Simulation summary

A Be-on-B substitution (Be(B)) in Hg2AgBS4 (space group Pmn21, no. 31) was studied in r2SCAN, against HSE06's band edges, where its donor ionization energy equals 1.30 eV, its acceptor level above the VBM equals 0.34 eV and its deepest defect transition level, from the nearer of the VBM and CBM equals 0.34 eV.
Interstitial Cu in Ca3Ga3NbSi2O14 (space group P321) was studied in r2SCAN, against HSE06's band edges, where its donor ionization energy equals 0.51 eV, its deepest defect transition level, from the nearer of the VBM and CBM equals 2.36 eV and its acceptor level above the VBM equals 4.82 eV.
A H interstitial defect (H(i)) in AlOF (space group Pnma, no. 62) was studied in r2SCAN, against HSE06's band edges, where its donor ionization energy equals 2.33 eV, its deepest defect transition level, from the nearer of the VBM and CBM equals 2.33 eV, its acceptor level above the VBM equals 5.13 eV and its defect formation energy of interstitial hydrogen in the +1 charge state for E_F at the top of the valence band equals -2.37 eV.
A Mg interstitial defect (Mg(i)) in Al2CTe (space group I-42d, no. 122) was studied in a hydrogen-like model (on r2SCAN's band mass) (remark: a hydrogen-like estimate), where its donor ionization energy equals 0.03 eV and its deepest defect transition level, from the nearer of the VBM and CBM equals 0.10 eV.
Within r2SCAN+rVV10, against HSE06's band edges, a Pd-on-Bi substitution (Pd(Bi)) in BiAsTe3 (space group P21/m, no. 11) is found to have a donor ionization energy of 0.48 eV, an acceptor level above the VBM of 0.40 eV and a deepest defect transition level, from the nearer of the VBM and CBM of 0.40 eV.
Within r2SCAN, against HSE06's band edges, a Cr-on-Al substitution (Cr(Al)) in Al3YN4 (space group Cm, no. 8) is found to have a donor ionization energy of 1.59 eV, an acceptor level above the VBM of 3.19 eV and a deepest defect transition level, from the nearer of the VBM and CBM of 1.59 eV.
Within r2SCAN, against HSE06's band edges, a Ga-on-Zr substitution (Ga(Zr)) in baddeleyite (ZrO2) is found to have a donor ionization energy of 4.20 eV, an acceptor level above the VBM of 1.01 eV, a deepest defect transition level, from the nearer of the VBM and CBM of 1.01 eV, a defect PL peak position of 3.07 eV and a classical carrier capture barrier ΔE_b of 2.05 eV.
Within a hydrogen-like model (on r2SCAN+rVV10's band mass), a Li interstitial defect (Li(i)) in Bi4As2S3 (space group P-3m1, no. 164) (remark: a hydrogen-like estimate) is found to have a donor ionization energy of 0.00 eV and a deepest defect transition level, from the nearer of the VBM and CBM of 0.00 eV.
Within r2SCAN, against HSE06's band edges, a S interstitial defect (S(i)) in zinc-blende GaN is found to have a donor ionization energy of 1.84 eV and a deepest defect transition level, from the nearer of the VBM and CBM of 1.16 eV.
Within r2SCAN, against HSE06's band edges, a F interstitial defect (F(i)) in B8 BaO is found to have a donor ionization energy of 2.47 eV, a deepest defect transition level, from the nearer of the VBM and CBM of 1.33 eV and an acceptor level above the VBM of 1.33 eV.
An As-on-Mo substitution (As(Mo)) in Mo4Sr5Ba7N16 (space group P21, no. 4) was studied in r2SCAN, against HSE06's band edges, where its donor ionization energy equals 1.81 eV, its acceptor level above the VBM equals 1.25 eV and its deepest defect transition level, from the nearer of the VBM and CBM equals 1.25 eV.
Within r2SCAN, against HSE06's band edges, a Bi-on-S substitution (Bi(S)) in HgAg2SiSeS3 (space group Cm, no. 8) is found to have a donor ionization energy of 0.64 eV, an acceptor level above the VBM of 1.30 eV and a deepest defect transition level, from the nearer of the VBM and CBM of 0.64 eV.
Interstitial N in Zn2SiO4 (space group Pbca) was studied in r2SCAN, against HSE06's band edges, where its donor ionization energy equals 2.85 eV, its acceptor level above the VBM equals 3.22 eV and its deepest defect transition level, from the nearer of the VBM and CBM equals 1.80 eV.
Within r2SCAN+rVV10, against HSE06's band edges, an As interstitial defect (As(i)) in Bi10Ca2O17 (space group P1, no. 1) is found to have a donor ionization energy of 1.21 eV, an acceptor level above the VBM of 2.27 eV and a deepest defect transition level, from the nearer of the VBM and CBM of 1.60 eV.
A Cu interstitial defect (Cu(i)) in Mg2BaO3 (space group Immm, no. 71) was studied in r2SCAN, against HSE06's band edges, where its donor ionization energy equals 0.50 eV and its deepest defect transition level, from the nearer of the VBM and CBM equals 0.50 eV.
An Ag interstitial defect (Ag(i)) in alpha-TaBiO4 was studied in r2SCAN, against HSE06's band edges, where its donor ionization energy equals 1.14 eV, its acceptor level above the VBM equals 3.31 eV and its deepest defect transition level, from the nearer of the VBM and CBM equals 1.47 eV.